* α-quartz SiO<sub>2</sub> (space group P3<sub>2</sub>21), N<sub>O</sub>–Sn<sub>Si</sub> center, charge 0, spin 1/2, about C1 symmetry, nucleus: O with 1 Si at 1.60 Å and 1 Sn at 1.92 Å, 3.12 Å from the atom with the most spin: HSE06 ¹⁷O principal hyperfine coupling constant (smallest in magnitude) -2.12 MHz, intermediate-magnitude principal value of the ¹⁷O hyperfine tensor -2.17 MHz, largest-magnitude principal value of the ¹⁷O hyperfine tensor -7.82 MHz, core contribution to the ¹⁷O Fermi contact term 1.27 MHz